Task: estimate the r²SCAN result for the MgTiNi (100) surface in #129 (slab thickness = 4.5 Å).
Answer: γ_surf 1.83 J/m^2

Task: estimate the EAM (force field) result for the Co4PtNi4 (110) surface in #139 (slab thickness = 5.3 Å).
Answer: γ_surf 2.05 J/m^2

Q: What does HSE06 give for the MgBeSe2 (010) surface in #8 (slab thickness = 3.8 Å)?
A: The γ_surf is 0.32 J/m^2.

Task: estimate the GGA-PBEsol result for the AmCl3 (0001) surface in #176 (slab thickness = 4.1 Å).
Answer: γ_surf 0.09 J/m^2

Q: What does r²SCAN give for the ordered Mg0.5Zn0.5Se (110) surface in #122 (slab thickness = 8.2 Å)?
A: The γ_surf is 0.47 J/m^2.

Q: What does HISS give for the (100) surface of Y2Pd2In in P4/mbm (7.7 Å film) (remark: doubtful: it includes the strain energy of another functional's geometry)?
A: The γ_surf is 1.39 J/m^2.

Q: What does MACE-MPA-0 (machine-learned potential) give for the CaPd4P2 (001) surface in #136 (slab thickness = 5.5 Å)?
A: The γ_surf is 1.06 J/m^2.

Q: What does HSEsol give for the Ba2CdBi2 (100) surface in #36 (slab thickness = 5.0 Å) (remark: doubtful: it includes the strain energy of another functional's geometry)?
A: The γ_surf is 0.54 J/m^2.

Task: estimate the HSE06 result for the (10-10) surface of YCuPb in P63mc (7.9 Å film) (remark: doubtful: it includes the strain energy of another functional's geometry).
Answer: γ_surf 1.35 J/m^2

Q: What does GGA-PBEsol give for the Mg3Ge2 (100) surface in #96 (slab thickness = 8.0 Å)?
A: The γ_surf is 0.71 J/m^2.

Q: What does SevenNet-l3i5 (machine-learned potential) give for the RbLi2F3 (100) surface in #71 (slab thickness = 7.7 Å)?
A: The γ_surf is 0.37 J/m^2.

Task: estimate the r²SCAN result for the CsZnInCl6 (11-20) surface in #149 (slab thickness = 9.7 Å).
Answer: γ_surf 0.15 J/m^2